When near-interface N_O in an a-HfO₂/a-SiO₂ stack (0.7 Å from interface 1 in a-HfO₂, coordinated by 1 Hf and 1 Si) is calculated with DFT (r2SCAN) (remark: one site in one model; the glass itself may hold the carrier; not converged with the cell's size; the same calculation in HSE06 missed its lab check), the thermodynamic transition level ε(+2/+1) relative to the valence band maximum of amorphous HfO₂ is 0.20 eV.
When O_i near the a-HfO₂/a-Al₂O₃ interface (d = 5.1 Å from interface 2 into a-Al₂O₃, bonding: 2 O (q = +2), 3 Al (q = -2)) is calculated with DFT (r2SCAN) (remark: one site in one model; one charge is only metastable; the glass itself may hold the carrier; includes a wider rearrangement of the stack; the defect moves or rebonds away from this site; not converged with the cell's size; the same calculation in HSE06 missed its lab check), the thermodynamic transition level ε(-1/-2) relative to the valence band maximum of amorphous HfO₂ is -0.14 eV.